With optB88-vdW//rev-vdW-DF2, we obtain for the dissociation of SiH₂OC(CF₃)(CHC(CF₃)(O))* into hfac* and SiH₂* on the Ir(211) surface (hfac: hexafluoroacetylacetonate) (remark: the same calculation in rev-vdW-DF2 missed its lab check; a pose with a barely broken bond is lower) an intrinsic activation energy of the surface step, from the adsorbed reactant of 1.14 eV.

Calculations on WOBr₃* → WOBr₂* + Br* on W(110) with r2SCAN+rVV10//rev-vdW-DF2 (remark: the same calculation in rev-vdW-DF2 missed its lab check; a bond is so stretched that an adsorbate may be little more than its pieces; the barrier may be too low, as DFT didn't follow the whole path; the path may not begin at the reactant's pose; DFT didn't follow the whole path) yield an intrinsic activation energy of the surface step, from the adsorbed reactant of 0.09 eV.

With rev-vdW-DF2, we obtain for the reaction Rh(EtCp)* → Rh(cyclo[C(CHCH3)CHCHCHCH])* + H* on Rh(111) precovered with 4.0 N per nm² (lateral cell area: 1.01 nm²) (remark: this method missed its lab check on clean surfaces' barriers) an intrinsic activation energy of the surface step, from the adsorbed reactant of 1.03 eV and an activation barrier for the back reaction starting from separately adsorbed products of 0.65 eV.

With r2SCAN+rVV10//rev-vdW-DF2, we obtain for SiCl₂OC(CH₃)(CHC(CH₃)(O))_ads → acac_ads + SiCl₂_ads on IrSi(011) (Si termination, b < a < c) (acac: acetylacetonate) (remark: the same calculation in rev-vdW-DF2 missed its lab check) an intrinsic activation energy of the surface step, from the adsorbed reactant of 0.81 eV.

With optB88-vdW//rev-vdW-DF2, we obtain for the reaction Al(C2H5)2(acac)* → Al(C2H5)2* + acac* on Al-terminated θ-CuAl2(001) (acac: acetylacetonate) (remark: the same calculation in rev-vdW-DF2 missed its lab check; the surface itself rearranges; DFT didn't follow the whole path) an intrinsic activation energy of the surface step, from the adsorbed reactant of 1.01 eV and an apparent activation energy relative to the gas-phase reactant of -1.21 eV.

With RPBE//rev-vdW-DF2, we obtain for H transfer to the surface, SiHOC(CH₃)(CHC(CH₃)(O))* → SiOC(CH₃)(CHC(CH₃)(O))* + H*, on Co(0001) an intrinsic activation energy of the surface step, from the adsorbed reactant of 0.60 eV.

With optB88-vdW//rev-vdW-DF2, we obtain for cyclo[C(C(CH₂)₂)CH(O)CHC(CH₂)CHCH]* → cyclo[C(C(CH₂)₂)CH(O)CHC(CH)CHCH]* + H* on Ru(0001) (remark: the same calculation in rev-vdW-DF2 missed its lab check) an intrinsic activation energy of the surface step, from the adsorbed reactant of 1.12 eV.

With RPBE//rev-vdW-DF2, we obtain for CH₃CHO* dissociation to CH₃CO* + H* on the NiSi(111) surface exposing both Ni and Si an intrinsic activation energy of the surface step, from the adsorbed reactant of 0.83 eV and an apparent activation energy relative to the gas-phase reactant of -0.41 eV.

With optB88-vdW//rev-vdW-DF2, we obtain for the reaction Ni(acac)* → Ni(CH3C(O)CC(CH3)O)* + H* on Al/Ni-terminated NiAl(110) (acac: acetylacetonate) (remark: the same calculation in rev-vdW-DF2 missed its lab check; the barrier may be too low, as DFT didn't follow the whole path) an intrinsic activation energy of the surface step, from the adsorbed reactant of 1.14 eV.

With RPBE//rev-vdW-DF2, we obtain for Ru(CO)₅* dissociation to Ru(CO)₄* + CO* over the Ru/Si-terminated CsCl-type RuSi(110) slab (remark: it probably has a faster way to split; further bonds break past the saddle) an intrinsic activation energy of the surface step, from the adsorbed reactant of 0.26 eV and an apparent activation energy relative to the gas-phase reactant of -0.18 eV.

Calculations on the reaction Mo(NH2)Br3* → Mo(NH2)Br2* + Br* on Mo/N-terminated β-Mo2N(001) with rev-vdW-DF2 (remark: this method missed its lab check) yield an intrinsic activation energy of the surface step, from the adsorbed reactant of 0.40 eV.

Calculations on the reaction chain-C6* → CCCC* + C2* on Al-terminated γ-TiAl(110) (chain-C6: a chain of bare carbon atoms) with r2SCAN+rVV10//rev-vdW-DF2 (remark: the same calculation in rev-vdW-DF2 missed its lab check; the slab's lower magnetic state isn't used) yield an intrinsic activation energy of the surface step, from the adsorbed reactant of 1.08 eV.